Simulation summary

## Mo2WAl [P4/mmm]
PBEsol results
c13: 199.8 GPa
c33: 318.1 GPa
c44: 90.50 GPa
ν (Hill average): 0.346
polycrystalline longitudinal sound velocity: 5.579 km s⁻¹
transverse sound velocity vt of the polycrystalline aggregate: 2.706 km s⁻¹

## Zr3PdNi3Bi4 [No. 6]
r2SCAN results
theoretical density: 10.06 g/cm3
mean nearest-neighbour distance: 2.675 Å
unit-cell edge length a: 7.060 Å
lattice parameter b: 4.306 Å
c-axis length: 7.564 Å
β (conventional cell): 92.47 deg

## MgCd5Se2Te4 [No. 156]
PET-OMat-S (machine-learned potential) results
B0: 37 GPa

## PbSrTi2O6 [No. 123], under an applied pressure of 2 GPa
optB88-vdW results
remark: doubtful
hole effective mass mh* harmonically averaged over directions: 1.476 m_0

## Ti5FeZn4 [P4/mmm]
SevenNet-l3i5 (machine-learned potential) results
remark: doubtful: it relaxed to a cell whose proportions differ from the given one's by over 8%
atomic volume: 15.1 Å^3/atom

## BaSr2Ti3O9 [P4/mmm], +3% biaxial strain in the (100) plane
LDA+U results
computed E_gap: 1.98 eV

## Co4Ga3Sn [No. 166]
PBEsol results
E_form: -0.20 eV per atom

## Li2MnSiSe4 [No. 121], +1.5% biaxial strain parallel to (001)
PBEsol+DMFT results
computed E_gap: 3.04 eV

## BaSrLaTaO6 [Cm]
HSE06 results
unit-cell edge length a: 10.35 Å
lattice parameter b: 6.037 Å
c-axis length: 6.077 Å
theoretical density: 6.818 g/cm3
mean nearest-neighbour distance: 2.154 Å
β (conventional cell): 124.7 deg

## BaAl2Zr2O8 [No. 147]
HSE06 results
computed E_gap: 5.82 eV

## Nb2Ni2Zn3 [No. 12], uniaxial strain ∥ [010]: +2%
r2SCAN results
N(E) within ~0.2 eV of EF: 0.614 states/eV per atom
strain energy per atom: 2.255 meV/atom
σ (uniaxial, tension positive): 2.750 GPa

## CH4N2Te [No. 62]
HSE06+D3 results
computed E_gap: 3.66 eV

## KInCl3 [R3]
PBEsol results
E_form: -1.46 eV per atom

## MgAg2MnO4 [P2/m], -0.75% biaxial strain in the (001) plane
r2SCAN results
highest spin magnetic moment among all atomic sites: 2.667 μ_B
strain energy per atom: 1.136 meV/atom
average of the two in-plane principal stresses (tension taken as positive): -2.092 GPa

## MoIrNi [No. 11], (001)-plane biaxial strain: -1.5%, cell clamped out of plane
HSEsol results
computed E_gap: 0.00 eV

## CsRbRuCl4Br2 [No. 119]
PBEsol+SOC results
total magnetic moment per atom: 0.22 Bohr magnetons per atom